Computed values

formula & case & method & remark & result \\
\hline
amorphous In-Zn oxide (In:Zn = 1:1) & In atom (bonded to 6 O; 2.73 Å from the defect) at an O vacancy with one H 2.2 Å away (charge -1; as H on metal; the missing O was bonded to 2 In and 1 Zn; the metals nearest to the vacant site are In at 1.6 Å, In at 1.8 Å, Zn at 2.3 Å, In at 3.2 Å and In at 3.3 Å) & HSE06 on r²SCAN geometries & such values missed their lab check, which had only other elements; a learned potential made the glass; the structure isn't a minimum in HSE06; it may ionize in a larger cell; metals trap two of the electrons, and in HSE06 such forms are almost never as stable as charge +1 & C_Q(¹¹⁵In) 107 MHz \\
non-crystalline In-Ga oxide of metal composition In:Ga = 1:2 & In atom (bonded to 6 O and 1 H; to 6 O without the defect; 1.97 Å from the defect) at interstitial H (charge -1; as H on metal; nearest metals In at 1.8 Å, In at 2.0 Å, Ga at 2.7 Å, Ga at 2.9 Å and Ga at 3.0 Å) & LAK on r²SCAN geometries & such values missed their lab check, which had only other elements; a learned potential made the glass; usually not the lowest form at this charge & C_Q(¹¹⁵In) 140 MHz \\
a-InGaZnO (In:Ga:Zn = 5:1:3) & In atom (neighbours O at 2.06, 2.09, 2.15 and 2.19 Å; H at 1.84 Å; nearest metal Zn at 3.15 Å; 1.84 Å from the defect) at an O vacancy holding two H (charge 0; as two H on metals; the missing O was bonded to 2 In and 2 Zn; nearest metals In at 2.1 Å, Zn at 2.3 Å, In at 2.4 Å, Zn at 2.6 Å and Zn at 3.7 Å) & r2SCAN & such values missed their lab check, which had only other elements; a learned potential made the glass & C_Q(¹¹⁵In) -209 MHz; asymmetry parameter η of the electric field gradient tensor 0.60 \\
non-crystalline In-Zn oxide of metal composition In:Zn = 1:2 & In atom (bonded to 6 O; 3.96 Å from the defect) at an O vacancy (charge +2; the missing O was bonded to 2 In and 2 Zn; nearest metals Zn at 2.2 Å, Zn at 2.7 Å, In at 2.8 Å, In at 3.0 Å and Zn at 3.1 Å) & HSE06 on r²SCAN geometries & such values missed their lab check, which had only other elements; a learned potential made the glass & C_Q(¹¹⁵In) 159 MHz \\
amorphous In-Ga-Zn oxide (In:Ga:Zn = 2:3:1) & In atom (bonded to 6 O; 3.26 Å from the defect) at interstitial H (charge -1; as H on metal; nearest metals Ga at 1.9 Å, Ga at 2.0 Å, In at 2.0 Å, Zn at 2.6 Å and In at 3.3 Å) & HSE06 on r²SCAN geometries & such values missed their lab check, which had only other elements; a learned potential made the glass; usually not the lowest form at this charge & C_Q(¹¹⁵In) -297 MHz \\
amorphous In$_2$O$_3$ (a-In$_2$O$_3$) & In atom (bonded to 7 O; to 6 O without the defect; 2.87 Å from the defect) at interstitial H (charge -1; as a hydroxyl; nearest metals In at 2.5 Å, In at 2.7 Å, In at 2.9 Å, In at 2.9 Å and In at 3.1 Å) & r2SCAN & such values missed their lab check, which had only other elements; a learned potential made the glass; the structure isn't a minimum in HSE06; it may ionize in a larger cell; metals trap two of the electrons, and in HSE06 such forms are almost never as stable as charge +1 & C_Q(¹¹⁵In) -193 MHz; asymmetry parameter η of the electric field gradient tensor 0.56 \\
non-crystalline In-Zn oxide of metal composition In:Zn = 5:1 & In atom (bonded to 5 O at 2.08 to 2.22 Å), defect-free, quenched sample 4 & LAK on r²SCAN geometries & such values missed their lab check, which had only other elements; a learned potential made the glass & C_Q(¹¹⁵In) 228 MHz \\
amorphous In-Ga-Zn oxide (In:Ga:Zn = 2:1:3) & In atom (bonded to 6 O at 2.07 to 2.48 Å), defect-free, quenched sample 5 & LAK on r²SCAN geometries & such values missed their lab check, which had only other elements; a learned potential made the glass & C_Q(¹¹⁵In) 180 MHz \\
amorphous In-Ga-Zn oxide (In:Ga:Zn = 1:4:1) & In atom (bonded to 6 O; 3.50 Å from the defect) at interstitial H (charge -1; as H on metal; nearest metals In at 1.7 Å, Ga at 2.6 Å, In at 2.7 Å, Ga at 2.8 Å and Zn at 2.8 Å) & LAK on r²SCAN geometries & such values missed their lab check, which had only other elements; a learned potential made the glass; usually not the lowest form at this charge & C_Q(¹¹⁵In) -173 MHz \\
a-InGaZnO (In:Ga:Zn = 3:1:1) & In atom (bonded to 5 O; 3.90 Å from the defect) at an O vacancy holding two H (charge 0; as two H on metals; the missing O was bonded to 2 In and 1 Ga; nearest metals In at 1.8 Å, Ga at 2.0 Å, In at 2.9 Å, Zn at 3.1 Å and In at 3.3 Å) & LAK on r²SCAN geometries & such values missed their lab check, which had only other elements; a learned potential made the glass; includes a lasting rearrangement of the glass & C_Q(¹¹⁵In) -256 MHz \\
non-crystalline In-Ga oxide of metal composition In:Ga = 1:1 & In atom (bonded to 5 O; to 6 O without the defect; 2.58 Å from the defect) at an O vacancy (charge 0; the missing O was bonded to 3 In and 1 Ga; nearest metals In at 1.7 Å, Ga at 1.8 Å, In at 2.2 Å, In at 2.6 Å and Ga at 3.0 Å) & HSE06 on r²SCAN geometries & such values missed their lab check, which had only other elements; a learned potential made the glass & C_Q(¹¹⁵In) 182 MHz \\
a-InGaZnO (In:Ga:Zn = 1:2:1) & In atom (bonded to 6 O at 2.07 to 2.50 Å), defect-free, quenched sample 6 & LAK on r²SCAN geometries & such values missed their lab check, which had only other elements; a learned potential made the glass & C_Q(¹¹⁵In) 380 MHz \\
a-InGaZnO (In:Ga:Zn = 3:2:1) & In atom (bonded to 5 O at 2.03 to 2.28 Å), defect-free, quenched sample 8 & r²SCAN with semicore states & such values missed their lab check, which had only other elements; a learned potential made the glass & C_Q(¹¹⁵In) 272 MHz \\
non-crystalline In-Ga oxide of metal composition In:Ga = 1:5 & In atom (bonded to 5 O at 2.10 to 2.40 Å), defect-free, quenched sample 4 & LAK on r²SCAN geometries & such values missed their lab check, which had only other elements; a learned potential made the glass & C_Q(¹¹⁵In) 204 MHz \\
amorphous InGaZnO$_4$ (a-InGaZnO$_4$) & In atom (bonded to 5 O; 3.78 Å from the defect) at an O vacancy holding one H (charge -1; as H on metal; the missing O was bonded to 1 In and 2 Ga; nearest metals Ga at 1.7 Å, Ga at 1.8 Å, In at 2.4 Å, Zn at 2.8 Å and Zn at 3.2 Å) & HSE06 on r²SCAN geometries & such values missed their lab check, which had only other elements; a learned potential made the glass; metals trap two of the electrons, and in HSE06 such forms are almost never as stable as charge +1 & C_Q(¹¹⁵In) 232 MHz \\
non-crystalline In-Zn oxide of metal composition In:Zn = 2:1 & In atom (bonded to 5 O; 3.56 Å from the defect) at an O vacancy holding one H (charge -1; as H on metal; the missing O was bonded to 2 In and 2 Zn; nearest metals Zn at 1.8 Å, In at 1.8 Å, Zn at 2.3 Å, In at 2.3 Å and Zn at 3.3 Å) & LAK on r²SCAN geometries & such values missed their lab check, which had only other elements; a learned potential made the glass; the structure isn't a minimum in HSE06; it may ionize in a larger cell; metals trap two of the electrons, and in HSE06 such forms are almost never as stable as charge +1 & C_Q(¹¹⁵In) 210 MHz \\